First-principles data

SnSSe (P63mc), +0.75% biaxial strain in the (0001) plane / PBE+D3 / lowest optical phonon at the zone centre (negative if imaginary) 23.43 cm⁻¹